Computed values

Formula; Space group; Case; Theory; Result
InAl2P2As; P3m1; (11-20) surface, 8.0 Å film; PBE0@PBE; computed band-gap energy 2.65 eV
ordered InSe0.5S0.5; P3m1; ultrathin sheet, 4 layers; vdW-DF-C09; direction-averaged hole mass m_h (harmonic mean) 2.010 m₀